Computed values

compound; method; remark; Cu–V pair migration energy along [1-210] (Ru sites) [eV]; Cu–V pair migration energy along [10-1-1] (Ru sites) [eV]; migration energy of the Cu interstitial or interstitialcy along [1-210] [eV]
diffusion of Cu along the (10-12)[1-210] symmetric tilt GB in hcp Ru; RPBE; the same calculation in r2SCAN missed its lab check; 2.10; 2.34; 0.67